| Compound | Symmetry | Case | Method | Remark | Result | measured |
|---|---|---|---|---|---|---|
| Sc$_2$TeS | P4/mmm | on the lattice of Sc2TeSe | r²SCAN | - | Debye temperature Θ$_D$ from the average sound velocity 321.5 K | - |
| FePdAl$_2$ | P4/mmm | - | HSE12s | - | Debye temperature Θ$_D$ from the average sound velocity 551.9 K | - |
| PbSiGe2 | Pmm2 | - | PBEsol | - | Debye temperature Θ$_D$ from the average sound velocity 248.7 K | - |
| Cd3ZnS2Te2 | P3m1 | - | r²SCAN | - | Debye temperature Θ$_D$ from the average sound velocity 198.1 K | - |
| HfRuGe | Pnma | - | PET-OMat-S (machine-learned potential) | - | Debye temperature Θ$_D$ from the average sound velocity 310.2 K | - |
| Sc$_6$Ru$_3$Ir$_2$ | Immm | - | PBEsol | - | Debye temperature Θ$_D$ from the average sound velocity 316.6 K | - |
| VO$_2$ | Fm-3m | - | r²SCAN | - | Debye temperature Θ$_D$ from the average sound velocity 694.5 K | VO2 (semiconducting (low-temperature), P21/c): Debye temperature 750 K (150 to 300 K, calorimetric, heat capacity) |
| 6H-SiC | - | - | HSE06 | - | Debye temperature Θ$_D$ from the average sound velocity 1187 K | Debye temperature 1200 K (6H, 300 K) |
| LaAuO$_3$ | Ama2 | - | PBEsol | - | Debye temperature Θ$_D$ from the average sound velocity 327.0 K; hole conductivity effective mass (directional harmonic mean) 1.659 m_0 | - |
| SrPd2In | R-3m | - | SevenNet-l3i5 (machine-learned potential) | - | Debye temperature Θ$_D$ from the average sound velocity 195.2 K | - |
| CsZnP | P-6m2 | - | optB88-vdW | - | Debye temperature Θ$_D$ from the average sound velocity 262.7 K | - |
| BaCa$_3$S$_4$ | Cmmm | - | HSE06 | - | Debye temperature Θ$_D$ from the average sound velocity 376.5 K | - |
| TaWIrPt5 | Amm2 | on the lattice of TaWIrCo5 | PBEsol | - | Debye temperature Θ$_D$ from the average sound velocity 454.8 K | - |
| MgAs$_2$ | Cmce | on the lattice of MgP2 | r²SCAN | - | Debye temperature Θ$_D$ from the average sound velocity 394.5 K | - |
| La3Cu2Cd4 | C2/m | - | PBEsol | - | Debye temperature Θ$_D$ from the average sound velocity 200.1 K | - |
| Hf$_2$TiO | Cc | - | r²SCAN | - | Debye temperature Θ$_D$ from the average sound velocity 337.1 K | - |
| NaSrSbCl6 | P312 | - | r²SCAN | - | Debye temperature Θ$_D$ from the average sound velocity 182.3 K | - |
| GaAlAs2 | C2/m | - | PET-OMAD-S+D3(BJ) (machine-learned potential) | - | Debye temperature Θ$_D$ from the average sound velocity 303.6 K | - |
| Ru4NiAl5 | C2/m | on the lattice of Ru4NiSi5 | PBEsol | - | Debye temperature Θ$_D$ from the average sound velocity 594.1 K | - |
| NpSi$_3$ | P4/mmm | - | PBEsol | - | Debye temperature Θ$_D$ from the average sound velocity 450.4 K | - |
| Ag$_2$Zn$_2$AlGaTe$_6$ | P1 | - | PBEsol | - | Debye temperature Θ$_D$ from the average sound velocity 198.6 K | - |
| Li$_4$MnVP$_3$O$_{12}$ | P1 | - | r²SCAN | - | Debye temperature Θ$_D$ from the average sound velocity 569.0 K | - |
| BaPbO$_2$ | P4/mmm | - | r²SCAN | - | Debye temperature Θ$_D$ from the average sound velocity 275.0 K | - |
| Hg$_3$MgS$_2$Se$_2$ | Cmm2 | - | r²SCAN | - | Debye temperature Θ$_D$ from the average sound velocity 167.3 K | - |
| ScInPbBr$_6$ | P312 | - | PBEsol | - | Debye temperature Θ$_D$ from the average sound velocity 107.8 K | - |
| Ta$_2$TiGe | Cmcm | - | PBEsol | - | Debye temperature Θ$_D$ from the average sound velocity 285.5 K | - |
| TiTaNi$_2$Al$_4$ | Pmm2 | - | PBEsol | - | Debye temperature Θ$_D$ from the average sound velocity 378.8 K | - |
| GaAsO4 | C2221 | - | PBEsol | - | Debye temperature Θ$_D$ from the average sound velocity 292.9 K | - |
| Tl2YBiS4 | P2/m | on the lattice of K2YBiS4 | r²SCAN | - | Debye temperature Θ$_D$ from the average sound velocity 224.9 K | - |
| LaCrH$_6$ | R-3m | - | r²SCAN | not the ground state | Debye temperature Θ$_D$ from the average sound velocity 452.0 K | - |
| Sr$_2$SH$_2$ | P-3m1 | - | vdW-DF-cx | - | Debye temperature Θ$_D$ from the average sound velocity 352.3 K | - |
| Ba$_3$Sr$_3$Pb$_2$SiGe$_3$ | C2 | - | r²SCAN | - | Debye temperature Θ$_D$ from the average sound velocity 204.0 K | - |